Compound; Space group; Functional; Formation energy from the elements [eV atom⁻¹]
TaNbAsN; Pmm2; DFT-r2SCAN; -0.7
Sr₂PI; P3̄m1; DFT-PBEsol; -1.5
ZrTe₃; P2₁/m; r2SCAN+D3(BJ); -0.8
Pb₄Ge₂SeTe₅; P3m1; PET-OMat-S (machine-learned potential); -0.3